Calculated properties

crystal & system & method & remark & ⁶⁷Zn C_Q [MHz] \\
\hline
a-InGaZnO$_4$ & Zn atom (bonded to 4 O; 3.49 Å from the defect) at interstitial H (charge -1; as H on metal; nearest metals Zn at 1.8 Å, Ga at 1.8 Å, In at 2.1 Å, In at 2.7 Å and Zn at 3.1 Å) & HSE06 on r²SCAN geometries & such values missed their lab check; a learned potential made the glass; usually not the lowest form at this charge & 21.7 \\